First-principles data

alpha-quartz SiO2 (P3221), C on Si's site next to F on O's site, charge 0, spin 1/2, about C1 symmetry, nucleus: F with 1 Si at 1.58 Å, part of the defect, 2.85 Å from the atom with the most spin by PBEsol on HSE06 geometries → Voronoi atomic spin population ρ 0.004 electrons
4H-SiC (P63mc), magnesium incorporated on the silicon sublattice, 4H polytype, charge 0, spin 1, on the quasi-cubic site of Si, about Cs symmetry, nucleus: Si with 4 C at 1.86 to 1.90 Å, 1.86 Å from the atom with the most spin by r²SCAN on HSE06 geometries → Voronoi atomic spin population ρ 0.001 electrons
diamond cubic Si, iron substitutional, charge 0, spin 2, about Cs symmetry, nucleus: Si with 4 Si at 2.34 to 2.36 Å, 3.92 Å from the atom with the most spin, mean of 3 alike by HSE06 → Voronoi atomic spin population ρ 0.024 electrons, PAW-sphere s spin population of the atom 0.002 electrons, Np↑ − Np↓ in the atom's PAW sphere 0.008 electrons, atomic d spin population ρd (PAW sphere) 0.001 electrons
Si2N2O (Cmc21), silicon–nitrogen divacancy, charge +1, spin 1, about C1 symmetry, nucleus: Si with 1 O at 1.62 Å and 3 N at 1.72 to 1.74 Å, 1.72 Å from the atom with the most spin, mean of 2 alike by r²SCAN on HSE06 geometries → Voronoi atomic spin population ρ 0.002 electrons
HfSiO4 (I41/amd), nitrogen incorporated on the oxygen sublattice, charge 0, spin 1/2, about Cs symmetry, nucleus: Hf with 7 O at 2.11 to 2.31 Å and 1 N at 2.27 Å, 2.27 Å from the atom with the most spin by r²SCAN on HSE06 geometries → Voronoi atomic spin population ρ -0.011 electrons
β-Si3N4, phosphorus incorporated on the silicon sublattice next to carbon incorporated on the nitrogen sublattice, charge -1, spin 1/2, on the N site with 3 Si at a mean 1.74 Å, about Cs symmetry, nucleus: Si with 4 N at 1.68 to 1.74 Å, 3.0 Å from the atom with the most spin, mean of 2 alike by PBEsol on HSE06 geometries (remark: this charge is never the stable one) → Voronoi atomic spin population ρ 0.046 electrons
zincblende SiGe, nitrogen incorporated on the silicon sublattice, an ordered alloy, charge 0, spin 1/2, about Td symmetry, nucleus: Ge with 1 N at 2.13 Å and 3 Si at 2.44 Å, with the most spin, mean of 4 alike by DD-PBE0 on HSE06 geometries → Voronoi atomic spin population ρ 0.089 electrons
monoclinic HfO2, interstitial hydrogen atom next to nitrogen incorporated on the oxygen sublattice, charge -1, spin 1/2, on the O site with 3 Hf at a mean 2.08 Å, about C1 symmetry, nucleus: Hf with 7 O at 2.05 to 2.26 Å, 5.71 Å from the atom with the most spin by PBEsol on HSE06 geometries (remark: this charge is never the stable one) → Voronoi atomic spin population ρ 0.015 electrons
HfZrO4 (Pc), lanthanum incorporated on the hafnium sublattice, polar orthorhombic phase, Hf and Zr in alternate (001) planes, charge 0, spin 1/2, about C1 symmetry, nucleus: La with 8 O at 2.22 to 3.03 Å, part of the defect, 4.7 Å from the atom with the most spin by HSE06 (remark: a lower, rearranged state exists; the defect's images may have set the spin's place) → Voronoi atomic spin population ρ 0.010 electrons, PAW-sphere s spin population of the atom 0.001 electrons, Np↑ − Np↓ in the atom's PAW sphere 0.007 electrons, f-orbital spin population in the atom's PAW sphere 0.002 electrons
tetragonal rutile SnO2, magnesium incorporated on the tin sublattice, charge +1, spin 3/2, about Cs symmetry, nucleus: Sn with 6 O at 2.02 to 2.08 Å, 3.61 Å from the atom with the most spin, mean of 2 alike by DD-PBE0 on HSE06 geometries (remark: a lower, rearranged state exists; the ground state is unsure) → Voronoi atomic spin population ρ -0.001 electrons
α-Al2O3 (R-3c), iron incorporated on the aluminum sublattice, charge -1, spin 2, about C1 symmetry, nucleus: Fe with 6 O at 1.95 to 2.16 Å, part of the defect and with the most spin by DD-PBE0 on HSE06 geometries → Voronoi atomic spin population ρ 3.686 electrons